According to HISS, the Hf_Y defect in bixbyite yttrium oxide (Y site type: 6 × O at mean 2.28 Å, spin polarization 0 μB at q = +1 and 1 μB at q = 0, metastable minimum used for q = +1) (remark: such values missed their lab check) has a vertical defect-to-conduction-band transition energy, initial charge 0 of 1.97 eV.

At the LAK on r2SCAN geometries level, an H atom (of a hydroxyl; nearest O at 0.965 and 2.69 Å; its O has Zn at 2.05 Å (which has 4 O), Zn at 2.13 Å (4 O), Zn at 2.47 Å (5 O)) at interstitial H (charge -1; as a hydroxyl; nearest metals Zn at 2.4 Å, Zn at 2.6 Å, Zn at 2.7 Å, Zn at 2.7 Å and Zn at 2.7 Å) in amorphous Ga-Zn oxide (Ga:Zn = 1:5) (remark: such values missed their lab check, which had only other elements; a learned potential made the glass; metals trap two of the electrons, and in HSE06 such forms are almost never as stable as charge +1; includes a lasting rearrangement of the glass) shows a nuclear quadrupole coupling constant C_Q of ²H of 0.309 MHz and an asymmetry parameter of the nuclear quadrupole interaction of 0.02.

At the RPBE on r2SCAN geometries level, a single interstitial Si atom in a-Ta40W35Si25 (relaxed from the largest voids, site-averaged) (remark: not checked against measurements; a learned potential made the glass; the glass settled further at some sites) shows a solution energy with respect to elemental bulk Si of 0.10 eV.

According to r2SCAN+rVV10, a surface Si atom (bonded to 4 Ni and Si, and to B of the adsorbate; 0.1 Å below the adsorbate-free surface's top heavy atom) beside intact adsorbed BH3 on clean NiSi(010) (Pnma setting, b the shortest axis) (adsorbate coverage of 0.89 per nm²) (remark: the thin slab distorts; the surface is metastable, as it has a lower form) has a smallest bond length d(Si–Ni) of 2.28 Å, a d_max(Si–Ni) of 2.37 Å, a silicon–silicon bond length of 2.45 Å and an interatomic distance of the Si-B bond (substrate to adsorbate) of 2.05 Å.

According to r2SCAN, a Zn atom (bonded to 4 O; 1.90 Å from the defect) at an O vacancy (charge +2; the missing O was bonded to 2 Ga and 1 Zn; nearest metals Zn at 1.9 Å, Ga at 1.9 Å, Ga at 3.0 Å, Zn at 3.3 Å and Ga at 3.5 Å) in amorphous Ga-Zn oxide (Ga:Zn = 2:1) (remark: not checked against measurements; a learned potential made the glass; without the cell's charged background, about 0.2 eV higher per unit of positive charge; with the core hole its sign may differ) has an initial-state zinc 1s core-electron binding energy minus its mean value in the film without defects of 0.14 eV and a ΔE_B(Zn 1s, initial state) with respect to the same site in the defect-free cell of 0.60 eV.

At the HSE06 level, S on O's site next to a vacancy of Si in alpha-quartz SiO2 in P3221 (charge -1, spin 1/2, about C1 symmetry, nucleus: O with 1 S at 1.63 Å and 1 Si at 1.65 Å, 1.63 Å from the atom with the most spin) (remark: this charge is never the stable one) shows an isotropic hyperfine parameter a for ¹⁷O of -3.88 MHz, an anisotropic ¹⁷O hyperfine coupling constant b (A∥ = a + 2b) of -12.9 MHz, a ¹⁷O NQCC of -10.0 MHz, a nuclear quadrupole coupling asymmetry η of 0.30, a Voronoi atomic spin population ρ of 0.067 electrons and a s-orbital spin population in the atom's PAW sphere of 0.001 electrons.

According to HSE06//r2SCAN+rVV10, reconstructed fluorinated h-La2O3(0001) with F, after adsorption of 3.3 HF per nm² (1.20 nm² supercell) (remark: a rebuilt layer, which a real surface needn't reach) has a vacuum level shift relative to the unmodified surface, referenced to the electrostatic potential deep in the slab of -0.15 eV.

At the HSE06 ΔSCF on r2SCAN+rVV10 geometries level, a surface N atom (bonded to 2 Si, and to Ga of the adsorbate; level with the adsorbate-free surface's top heavy atom; one of 2 alike) beside reacted GaMe3 (split into CH3Ga (on N) and 2 × CH3 (on Si)) on bare β-Si3N4(10-10) (coverage 0.76 per nm²) (remark: its lab check passed, but had no case like this; other products may be lower) shows a N 1s core ionization energy (relative to the vacuum level of the surface with no adsorbate, calibrated using one experimental peak) of 402.76 eV and a N 1s relative binding energy (substrate line set to zero) of -0.83 eV.

According to RPBE//rev-vdW-DF2, the reaction NiCp(NO)* → Ni(NO)* + (Cp)* on Si-terminated NiSi2(111) precovered with 5.2 I per nm² (supercell area of 1.15 nm²) (remark: an adsorbed state may be short-lived; the reactant is unbound in this method, so this means little) has a barrier height from the adsorbed reactant to the transition state of 0.71 eV.

At the PBEsol level, the band of the Mo-C stretch of C bonded to Mo and O (one mode per cell) at the reacting site after the step Mo(CO)6 → Mo(CO)5* + CO* on bare Al(111) (1.1 nm² cell) (remark: the product may have lower forms) shows a mean length of the bonds involved in the stretch of 2.018 Å.

At the HSE06 ΔSCF on r2SCAN geometries level, the nearest metal to an H on metal at an O vacancy holding two H (charge 0) in amorphous In-Zn-O with In:Zn = 1:1 (remark: not checked against measurements; a learned potential made the glass; some sites aren't minima in HSE06; some sites include a lasting rearrangement of the glass) shows a ΔBE(Zn 2p) relative to the Zn mean in the defect-free film (max of 5 Zn sites) of 0.32 eV and an intersite spread in the chemical shift of the Zn 2p photoelectron binding energy (1σ, restricted to the 5 sites where that atom is Zn) of 0.22 eV.

According to HSE06, the (N_i + N_i) complex in aluminum nitride (charge +1, spin 1/2, about C1 symmetry, nucleus: N with 1 N at 1.39 Å and 3 Al at 1.88 to 1.97 Å, 2.38 Å from the atom with the most spin) has a smallest-magnitude principal value of the ¹⁴N hyperfine tensor of 0.36 MHz, an intermediate-magnitude principal value of the ¹⁴N hyperfine tensor of 0.48 MHz, a ¹⁴N HFC tensor principal value of greatest magnitude of 10.8 MHz and a core-polarization contribution to the ¹⁴N isotropic hyperfine coupling constant of -2.63 MHz.